CuGaTeSe in Cc was studied in r²SCAN+SOC (remark: The undoped crystal's own electrons and holes change the coefficient by 10 μV/K or more up to 10¹⁹ per cm³ at 900 K, and the second set's often at heavier doping and lower temperature too. Those values hang on the gap, and on giving electrons and holes the same relaxation time. r2SCAN usually makes a gap too narrow. HSE06 gives these bands a gap of 1.26 eV), where its Seebeck coefficient S of the undoped material in its most conductive direction at 300 K equals -733 uV/K, its Seebeck coefficient S of the undoped material in its most conductive direction at 600 K equals -405 uV/K, its Seebeck coefficient S of the undoped material in its most conductive direction at 900 K equals -279 uV/K, its undoped Seebeck coefficient along the second-best conducting direction at 300 K equals -674 uV/K, its undoped Seebeck coefficient along the second-best conducting direction at 600 K equals -383 uV/K and its undoped Seebeck coefficient along the second-best conducting direction at 900 K equals -262 uV/K.
Y3O4Br in Cmcm, No. 63 (at 600 K) was studied in DFT-r2SCAN, where its κ_lat equals 3.1 W/mK, its isotope-pure lattice thermal conductivity (LTC) equals 3.1 W/mK, its lattice thermal conductivity κL for 100 nm grains equals 2.6 W/mK, its lattice contribution to the thermal diffusivity equals 1.4 mm²/s, its ρc_v equals 2.27 MJ/(m³ K) and its heat-capacity-weighted anharmonic linewidth-to-frequency ratio in percent equals 3.3.
rock-salt SrTe (at 600 K) was studied in r²SCAN+rVV10, where its 50% thermal conductivity accumulation frequency at 100 nm grain size equals 65 cm^-1 and its 90% thermal conductivity accumulation frequency at 100 nm grain size equals 96 cm^-1.
Within DFT-r2SCAN, Sr3Lu4O9 (strontium lutetium oxide) in R3, No. 146 is found to have a C15 of -4.3 GPa.